Simulation summary

Sr4PbO5 (I4/mmm); PBEsol; formation energy from the elements: -2.48 eV/atom
Ba2SrIrSe6 (Fm-3m, cubic); LDA (remark: doubtful: it includes the strain energy of another functional's geometry); formation energy from the elements: -1.00 eV/atom
Sc4CuSeS2 (P2/m, monoclinic); TM; formation energy from the elements: -1.41 eV/atom
Rh4Co5 (I4/mmm, tetragonal); PBEsol; formation energy from the elements: 0.08 eV/atom